Formula, System, Theory, Remark, Change in adsorption energy from the clean surface (positive if weaker) [eV]
HBr adsorbed on Mo(110) precovered with 8.0 N per nm², 1.12 nm² cell, rev-vdW-DF2, this method missed its lab check on clean surfaces; it binds differently on the clean surface, 0.23
Ru(C2H5)Cp(CO)2 adsorbed on Ru(10-15) precovered with 8.9 NH per nm², cell cross-section 1.69 nm^2, r²SCAN+rVV10//rev-vdW-DF2, the same calculation in rev-vdW-DF2 missed its lab check on clean surfaces; it binds differently on the clean surface, 1.96